Within BLYP, a Co atom occupying a Ru lattice site (CoRu) in Ba2LaRuO6 [P-1] (substituted fraction x = 1/4) (remark: not the ground state; doubtful: the moment doesn't fit the electron count, so bands are partly filled on this k-mesh) is found to have a total spin magnetic moment of the cell of 10.19 μB and a largest local spin magnetic moment μ_spin of 1.778 μB.

Within PBEsol+D3(BJ), a neutral Ga vacancy (VGa) in ordered In0.25Ga0.25Al0.5N [I-42m] (32-atom supercell) is found to have a total spin magnetic moment of the cell of 3 μB and a largest local spin magnetic moment μ_spin of 0.237 μB.

Within rVV10, a neutral Se vacancy (VSe) (site 3 of 4) in W2CrSe4Te2 [P3m1] (36-atom supercell) (remark: doubtful) is found to have a total spin magnetic moment of the cell of 0.000 μB and a largest local spin magnetic moment μ_spin of 1.638 μB.

A neutral Cr vacancy (VCr) in CuCrO2 [Cmcm] (32-atom supercell) was studied in GGA-PBEsol, where its total spin magnetic moment of the cell equals 2 μB and its largest local spin magnetic moment μ_spin equals 2.389 μB.

A neutral Co vacancy (VCo) in double perovskite Ba2CoReO6 (40-atom supercell) was studied in r²SCAN (remark: not the ground state), where its total spin magnetic moment of the cell equals 7 μB and its largest local spin magnetic moment μ_spin equals 2.497 μB.

Neutral interstitial H (H_{i}) in YNi12 [I4/mmm] (26-atom supercell) was studied in HSE06, where its total spin magnetic moment of the cell equals 16.91 μB and its largest local spin magnetic moment μ_spin equals 0.969 μB.

A vanadium atom occupying a Sr lattice site in SrWO4 [C2/c] (substituted fraction x = 1/4) was studied in r²SCAN+rVV10, where its total spin magnetic moment of the cell equals 3 μB and its largest local spin magnetic moment μ_spin equals 2.363 μB.

Within LDA, a Sb atom occupying a Cd lattice site (SbCd) (site 2 of 2) in ordered Mg0.375Cd0.375Zn0.25Se [P-4] (substituted fraction x = 1/6) (remark: doubtful) is found to have a total spin magnetic moment of the cell of 0.333 μB and a largest local spin magnetic moment μ_spin of 0.217 μB.

Within GGA-PBEsol, Ga substituting for Ge in Na2TiGeO5 [P4/nmm] (1 in 4) (remark: doubtful: the moment doesn't fit the electron count, so bands are partly filled on this k-mesh) is found to have a total spin magnetic moment of the cell of 0.792 μB and a largest local spin magnetic moment μ_spin of 0.074 μB.

Within r²SCAN, a neutral F vacancy (VF) in LiSrCuF6 [P312] (27-atom supercell) is found to have a total spin magnetic moment of the cell of 5 μB and a largest local spin magnetic moment μ_spin of 1.238 μB.

A C atom occupying a N lattice site (CN) in Ba2NH [R3m] (substituted fraction x = 1/7) was studied in r²SCAN+D3(BJ), where its total spin magnetic moment of the cell equals 1 μB and its largest local spin magnetic moment μ_spin equals 0.338 μB.

Within GGA-PBEsol, neutral interstitial Fe (Fe_{i}) in ZnFePO5 [P-1] (32-atom supercell) (remark: doubtful: the moment doesn't fit the electron count, so bands are partly filled on this k-mesh) is found to have a total spin magnetic moment of the cell of 4.127 μB and a largest local spin magnetic moment μ_spin of 3.539 μB.

A neutral Ce vacancy (VCe) in CeRu2Ge2 [I4/mmm] (25-atom supercell) was studied in GGA-PBEsol (remark: doubtful), where its total spin magnetic moment of the cell equals 2.121 μB.

Cl substituting for N in w-BN [P63mc] (2.78% Cl) was studied in r²SCAN (remark: doubtful: the cell's symmetry or starting geometry may have kept it from a lower structure), where its total spin magnetic moment of the cell equals 1.919 μB and its largest local spin magnetic moment μ_spin equals 0.160 μB.

Within GGA-PBEsol, a N atom occupying an O lattice site (NO) (site 2 of 3) in Pb3Hf2SnO9 [P3m1] (substituted fraction x = 1/18) is found to have a total spin magnetic moment of the cell of 1 μB and a largest local spin magnetic moment μ_spin of 0.593 μB.

Within GGA-PBEsol, a P atom occupying a C lattice site (PC) in PtZnC4N4 [P42/mcm] (substituted fraction x = 1/16) is found to have a total spin magnetic moment of the cell of 1.004 μB and a largest local spin magnetic moment μ_spin of 0.170 μB.